Calculated properties

HSE06+D3 run on C16H12N8Se2 in #2, at a pressure of 3 GPa finished: maximum first-shell H–neighbour separation r_max = 1.082 Å, volume change = -14.48 %
r2SCAN+rVV10 run on Si2SbTe2Se in #6, constrained to the Ge2SbTe2Se lattice finished: calculated energy gap = 0.00 eV
GGA-PBEsol run on Ni2GeS4 in Fd-3m, -3% biaxial strain in the (001) plane finished: V/N = 16.1 Å³ per atom
r2SCAN+D3(BJ) run on Hf2ZrSn2Se10 in #164, -2% isotropic strain within the (0001) plane finished: E_strained − E_unstrained = 9.744 meV atom⁻¹, half-trace of the in-plane stress tensor (compression negative) = -3.079 GPa
MACE-MPA-0 (machine-learned potential) run on Au2CdGeS3Te in #8 finished: Hill shear modulus = 6.59 GPa, Young's modulus E in the Hill approximation = 17.78 GPa, ν (Hill average) = 0.350, speed of sound (longitudinal, polycrystalline) = 2.142 km s⁻¹, polycrystalline shear wave velocity = 1.030 km s⁻¹, Debye temperature derived from elastic moduli = 115.2 K
rigid-ion Morse (force field) run on SnSi2O6 in #21, P2-ordered, unlike-pair fraction 67% (remark: doubtful: a label or description may not fit the structure that was computed) finished: energy relative to the C222 ordering with 67% unlike pairs = 15.92 meV atom⁻¹
PET-MAD-S 1.6 (machine-learned potential) run on Mg4S2SeTe in P3m1 finished: bulk modulus B = 48 GPa
LDA run on Li2MnCl4 in #121, +1.6% isotropic strain within the (001) plane finished: V/N = 21.5 Å³ per atom
r²SCAN run on K2NaZnF6 in #87 (remark: doubtful; without LO-TO splitting) finished: highest Γ-point phonon frequency = 487 cm^-1
r²SCAN run on MoFe2Pt in #119 (remark: doubtful) finished: V/N = 13.6 Å³ per atom
HSE06+D3 run on LaFCl2 in #194, +1.6% isotropic strain within the (0001) plane finished: a = 4.224 Å, c-axis length = 12.96 Å, crystal density = 3.793 g/cc, average nearest-neighbour interatomic distance = 2.719 Å, smallest first-neighbour distance of chlorine = 2.998 Å, maximum first-shell Cl–neighbour separation r_max = 2.998 Å
vdW-DF-cx run on Au2Cu7Sn3 in P3m1 (remark: doubtful: it includes the strain energy of another functional's geometry) finished: enthalpy of formation = 0.04 eV per atom
r2SCAN+rVV10 run on MnPtP in #129 finished: D(E) averaged from about 0.2 eV below to about 0.2 eV above EF = 0.308 states/eV per atom, spin polarization P close to the Fermi level = 58.16 %, maximum spin magnetic moment on a single atom = 4.015 μ_B
r²SCAN run on WNiP in #189, uniaxial [0001] strain of -3.6% finished: V/N = 12.0 Å³ per atom
r²SCAN run on carbon dioxide (CO2) in #60 (remark: doubtful: it includes the strain energy of another functional's geometry) finished: enthalpy of formation = -1.34 eV per atom
TASK run on Pb2Y2ZnW2O12 in R-3 (remark: doubtful) finished: conduction-band effective mass = 2.49 m₀
mBJ run on In6WO12 in #148 (remark: doubtful) finished: conduction-band effective mass = 2.77 m₀
GW (G0W0@HSE06) run on HgSb2SeSCl2 in Cm, -2% biaxial strain in the (100) plane finished: calculated energy gap = 2.14 eV
HSEsol+SOC run on ScPtAgAl in #216 finished: V/N = 16.3 Å³ per atom
r²SCAN run on MgScTa in #107 finished: Debye temperature derived from elastic moduli = 287.1 K
r2SCAN+rVV10 run on bismuthinite (bismuth sulfide) in #62, biaxially strained by +3% in the (100) plane, cell otherwise fixed finished: calculated minimum direct band gap = 1.685 eV [experimental value: Bi2S3 (Pnma): smallest direct gap = 1.7 eV (electrodeposited film)]
GGA-PBEsol run on Ba2ZrSnO6 in #123 finished: crystal density = 6.747 g/cc, average nearest-neighbour interatomic distance = 2.241 Å, a = 5.854 Å, c-axis length = 4.170 Å, mean first-shell distance ⟨R⟩ for the Ba site = 2.929 Å
HSE run on GeSi5C5Sn in #25 (remark: doubtful: it includes the strain energy of another functional's geometry) finished: enthalpy of formation = 0.17 eV per atom
r²SCAN run on La3YAu4Si4 in #12 finished: crystal density = 8.556 g/cc, average nearest-neighbour interatomic distance = 2.733 Å, a = 18.34 Å, b lattice parameter = 4.338 Å, c-axis length = 7.518 Å, conventional-cell β = 114.2 degrees